{"compound": "CsCl-type NiAl Σ3 (111)[1-10] symmetric tilt boundary with P replacing Al", "system": "GB solute coverage = 7.04 atoms nm⁻²", "method": "DFT-r2SCAN", "shortest P-Ni distance [Å]": 2.30, "shortest P-Al distance [Å]": 2.81, "Bader charge of the P solute [e]": -0.64, "expansion normal to the boundary, relative to the clean one [Å]": 0.09}